DFT (PBEsol) gives the (1 1 0) surface plane of Hf₂RuNi (space group P4/mmm) (4.5 Å film) an average nearest-neighbor distance of 2.538 angstrom, a film thickness t from the outermost nuclear positions of 2.253 angstrom and a smallest interatomic separation of 2.517 angstrom.
DFT (PBE) predicts that the (1 0 0) surface plane of HfTiN (space group Pmn2₁) (6.3 Å film) has an average nearest-neighbor distance of 2.040 angstrom, a film thickness t from the outermost nuclear positions of 4.619 angstrom and a smallest interatomic separation of 1.912 angstrom.
DFT (PBE) gives the (1 0 0) surface plane of Sc₂GaAl₃N₆ (space group C2/m) (4.5 Å film) an average nearest-neighbor distance of 2.012 angstrom, a film thickness t from the outermost nuclear positions of 3.214 angstrom and a smallest interatomic separation of 1.925 angstrom.
DFT (PBEsol) predicts that the (0001) surface of corundum V2O3 (space group R-3c) (4.7 Å film) has an average nearest-neighbor distance of 1.815 angstrom, a film thickness t from the outermost nuclear positions of 3.643 angstrom and a smallest interatomic separation of 1.782 angstrom.
DFT (PBEsol) predicts that the (1 0 0) surface plane of Ga₃PAs₂ (space group Pmn2₁) (4.0 Å film) has an average nearest-neighbor distance of 2.347 angstrom, a film thickness t from the outermost nuclear positions of 2.577 angstrom and a smallest interatomic separation of 2.285 angstrom.
PBE+D3(BJ) gives a two-dimensional structure of As₂Se₃ (space group R-3m) (1 layer) an average nearest-neighbor distance of 2.655 angstrom, a vertical height h between the lowest and highest atoms of 6.451 angstrom and a lattice parameter a of 3.754 angstrom.
DFT (PBEsol) predicts that the (1 0 0) surface plane of VSnO₄ (space group Cmmm) (13.0 Å film) has an average nearest-neighbor distance of 1.900 angstrom, a film thickness t from the outermost nuclear positions of 12.85 angstrom and a smallest interatomic separation of 1.744 angstrom.
DFT (PBE) gives the (010) surface of Pb5S4Te (space group C2/m) (4.3 Å film) an average nearest-neighbor distance of 2.756 angstrom, a film thickness t from the outermost nuclear positions of 2.821 angstrom and a smallest interatomic separation of 2.709 angstrom.
DFT (PBEsol) predicts that the (0 1 0) surface plane of TaWN₂ (space group Cm) (7.6 Å film) has an average nearest-neighbor distance of 1.978 angstrom, a film thickness t from the outermost nuclear positions of 6.891 angstrom and a smallest interatomic separation of 1.897 angstrom.
DFT (PBEsol) gives a (001)-oriented film of Ba₂SnO₄ (about 13 Å thick, with Pb for the outermost Ba) an average nearest-neighbor distance of 2.231 angstrom, a vertical height h between the lowest and highest atoms of 10.66 angstrom and a first-neighbor distance from a substitutional site to the film's host atoms of 2.751 angstrom.
DFT (PBEsol) gives a (110)-oriented film of ScAg (about 10 Å thick, with Zn for the outermost Sc) an average nearest-neighbor distance of 2.765 angstrom, a vertical height h between the lowest and highest atoms of 7.044 angstrom and a first-neighbor distance from a substitutional site to the film's host atoms of 2.735 angstrom.
PBE+D3(BJ) predicts that a two-dimensional structure of ordered InSe₀.₅S₀.₅ (space group P3m1) (2 layers) has an average nearest-neighbor distance of 2.599 angstrom, a vertical height h between the lowest and highest atoms of 13.39 angstrom and an average interlayer distance d of 8.019 angstrom.
DFT (PBE) gives the (001) surface of rock-salt LaAs (space group Fm-3m) (12.4 Å film) an average nearest-neighbor distance of 3.041 angstrom, a film thickness t from the outermost nuclear positions of 9.255 angstrom and a smallest interatomic separation of 3.007 angstrom.
DFT (PBEsol) gives the (0 0 1) surface plane of orthorhombic LaScO₃ (space group Pnma) (5.6 Å film) an average nearest-neighbor distance of 2.085 angstrom, a film thickness t from the outermost nuclear positions of 4.566 angstrom and a smallest interatomic separation of 1.971 angstrom.
DFT (PBEsol) predicts that the (1 1 0) surface plane of rutile SnO₂ (space group P4₂/mnm) (10.1 Å film) has an average nearest-neighbor distance of 2.028 angstrom, a film thickness t from the outermost nuclear positions of 9.394 angstrom and a smallest interatomic separation of 1.994 angstrom.
DFT (PBEsol) gives the (010) surface of YScN2 (space group C2/m) (8.3 Å film) an average nearest-neighbor distance of 2.175 angstrom, a film thickness t from the outermost nuclear positions of 6.595 angstrom and a smallest interatomic separation of 2.043 angstrom.